Compound	Symmetry	Case	Theory	Result
CsC4O2N2H3S	No. 12	-	DFT (r2SCAN)	elastic constant (C44) 8.9 GPa; elastic constant (C55) 7.4 GPa; elastic constant (C66) 3.9 GPa; elastic constant (C15) -3.1 GPa; elastic constant (C25) -4.4 GPa; elastic constant (C35) -10.4 GPa
Yb2SnTaO6	No. 12	-	DFT (r2SCAN)	nearest neighbours (Ta–O) 1.98 Å; nearest neighbours (Yb–O) 2.19 Å; nearest neighbours (Sn–O) 2.34 Å
Ag3NpCl8	No. 166	237Np Mössbauer spectroscopy	r²SCAN+rVV10	isomer shift against NpAl2 (Np) -6 mm/s
Bi9Sb	No. 8	-	r²SCAN+rVV10	formation energy 0.00 eV/atom